{"compound": "In3AlP3As", "space_group": "P3m1", "system": "(0001) biaxial strain, ε = -0.75%", "method": "DFT (r2SCAN)", "average volume per atom [Å³/atom]": 24.7}
{"compound": "KAgZnO2 (potassium silver zinc oxide)", "space_group": "C2/m", "method": "DFT (PBEsol)", "formation energy per atom [eV/atom]": -0.93}